DFT results

Cu on W(110)-supported pseudomorphic bilayer Pd (one adatom); transition-state theory on RPBE with r2SCAN+rVV10's prefactor (remark: not checked against measurements; probably depends on the cell's size; the added element's arrangement is assumed; the prefactor is assumed, and may be tenfold off); single-path rate of place exchange between adatom and surface atom at 25 °C: 0.00011 s⁻¹; single-path rate of place exchange between adatom and surface atom at 100 °C: 0.23 s⁻¹; single-path rate of place exchange between adatom and surface atom at 250 °C: 1400 s⁻¹; single-path rate of place exchange between adatom and surface atom at 400 °C: 180000 s⁻¹
isolated Co adatom on Ta(110) whose top layer contains Al at a fraction of 1/4; transition-state theory on RPBE with r2SCAN+rVV10's prefactor (remark: not checked against measurements; the added element's arrangement is assumed; the prefactor is assumed, and may be tenfold off); single-path rate of place exchange between adatom and surface atom at 25 °C: 0.00039 s⁻¹; single-path rate of place exchange between adatom and surface atom at 100 °C: 0.69 s⁻¹; single-path rate of place exchange between adatom and surface atom at 250 °C: 3500 s⁻¹; single-path rate of place exchange between adatom and surface atom at 400 °C: 400000 s⁻¹
Ti_1 on Cu(110); transition-state theory on PBEsol with r2SCAN+rVV10's prefactor (remark: the same calculation in r2SCAN+rVV10 missed its lab check on barriers; the adatom is metastable, as it's lower once it enters or rearranges the surface; the prefactor is assumed, and may be tenfold off; only a scale, as the barrier is under 3 kT); single-path rate of place exchange between adatom and surface atom at 250 °C: 2.5e+11 s⁻¹; single-path rate of place exchange between adatom and surface atom at 400 °C: 4.2e+11 s⁻¹
a single Ir adatom on Ru(10-10); transition-state theory on r2SCAN+rVV10 with PBEsol's prefactor (remark: this method missed its lab check on barriers; the slab's magnetism may be an artefact; the prefactor is assumed, and may be tenfold off); single-path rate of place exchange between adatom and surface atom at 25 °C: 1e-17 s⁻¹; single-path rate of place exchange between adatom and surface atom at 100 °C: 1.1e-11 s⁻¹; single-path rate of place exchange between adatom and surface atom at 250 °C: 7.6e-05 s⁻¹; single-path rate of place exchange between adatom and surface atom at 400 °C: 0.48 s⁻¹
isolated Ir adatom on Ir(111) with 0.25 ML of Ga substituted into the surface layer; transition-state theory on r2SCAN+rVV10 (remark: not checked against measurements; the added element's arrangement is assumed; the prefactor is assumed, and may be tenfold off); single-path rate of place exchange between adatom and surface atom at 25 °C: 510 s⁻¹; single-path rate of place exchange between adatom and surface atom at 100 °C: 47000 s⁻¹; single-path rate of place exchange between adatom and surface atom at 250 °C: 8.1e+06 s⁻¹; single-path rate of place exchange between adatom and surface atom at 400 °C: 1.4e+08 s⁻¹
isolated Co adatom on one Ag layer pseudomorphic with Mo(110); transition-state theory on PBEsol with r2SCAN+rVV10's prefactor (remark: not checked against measurements; the clean slab's structure differs between functionals; the added element's arrangement is assumed; the prefactor is assumed, and may be tenfold off); single-path rate of place exchange between adatom and surface atom at 25 °C: 0.0032 s⁻¹; single-path rate of place exchange between adatom and surface atom at 100 °C: 3.1 s⁻¹; single-path rate of place exchange between adatom and surface atom at 250 °C: 8100 s⁻¹; single-path rate of place exchange between adatom and surface atom at 400 °C: 630000 s⁻¹
Cu_1 on Al(100); transition-state theory on PBEsol with r2SCAN+rVV10's prefactor (remark: the same calculation in r2SCAN+rVV10 missed its lab check on barriers; the prefactor is assumed, and may be tenfold off); single-path rate of place exchange between adatom and surface atom at 25 °C: 9.5e+06 s⁻¹; single-path rate of place exchange between adatom and surface atom at 100 °C: 1.3e+08 s⁻¹; single-path rate of place exchange between adatom and surface atom at 250 °C: 2.7e+09 s⁻¹; single-path rate of place exchange between adatom and surface atom at 400 °C: 1.4e+10 s⁻¹
Ru_1 on Rh(110); transition-state theory on RPBE with PBEsol's prefactor (remark: the same calculation in r2SCAN+rVV10 missed its lab check on barriers; functionals disagree on its spin; the prefactor is assumed, and may be tenfold off); single-path rate of place exchange between adatom and surface atom at 25 °C: 17 s⁻¹; single-path rate of place exchange between adatom and surface atom at 100 °C: 2600 s⁻¹; single-path rate of place exchange between adatom and surface atom at 250 °C: 810000 s⁻¹; single-path rate of place exchange between adatom and surface atom at 400 °C: 1.9e+07 s⁻¹